First-principles data

Within SG4, ordered Mg₀.₂₅Hg₀.₇₅S₀.₅Te₀.₅ (Pm, No. 6) (remark: without LO-TO splitting) is found to have a maximum zone-center phonon frequency (no LO-TO splitting) of 346 1/cm.

Within GGA-PBEsol, MgSrNI (P6₃mc, No. 186) (remark: without LO-TO splitting) is found to have a maximum zone-center phonon frequency (no LO-TO splitting) of 464 1/cm.

Ag₈Cr (I4/mmm, No. 139) was studied in GGA-PBEsol (remark: without LO-TO splitting), where its maximum zone-center phonon frequency (no LO-TO splitting) equals 186 1/cm.

Within PET-OMat-S (machine-learned potential), Ge₃SSe₂ (C2/m, No. 12) (remark: without LO-TO splitting) is found to have a maximum zone-center phonon frequency (no LO-TO splitting) of 208 1/cm.

Within r2SCAN+D3(BJ), ordered In₀.₅Ga₀.₅Se₀.₅Te₀.₅ (P3m1, No. 156) (-1% biaxial strain in the (0001) plane) (remark: without LO-TO splitting) is found to have a maximum zone-center phonon frequency (no LO-TO splitting) of 261 1/cm.

YPd2Sn (Fm-3m) (at 10 GPa) was studied in HSEsol (remark: without LO-TO splitting), where its maximum zone-center phonon frequency (no LO-TO splitting) equals 200 1/cm.

Within HSE, AgW₅ (Cmmm, No. 65) (+2% biaxial strain in the (001) plane, other dimensions held) (remark: without LO-TO splitting) is found to have a maximum zone-center phonon frequency (no LO-TO splitting) of 198 1/cm.

Within PET-MAD-S 1.6 (machine-learned potential), AlSiO₃ (P3̄1m, No. 162) (remark: without LO-TO splitting) is found to have a maximum zone-center phonon frequency (no LO-TO splitting) of 911 1/cm.